missing Si atom near the interface of SiO2 on the polar faces of 4H-SiC, site bound to 4 C in 4H-SiC, 1.3 Å from interface 2, where its (000-1) carbon face meets SiO2 by DFT-HSE06 (remark: one site in one model; a metastable level; the defect moves or rebonds away from this site; this method missed its lab check) => E_vert(+1 → 0) − E_V in 4H-SiC 2.93 eV, structural relaxation energy after vertical charging, q = +1 to q = 0 0.31 eV, E_vert(0 → +1) − E_V in 4H-SiC 2.01 eV, structural relaxation energy after vertical charging, q = 0 to q = +1 0.61 eV, ΔQ between the relaxed geometries of charge states +1 and 0 1.1 amu^½ Å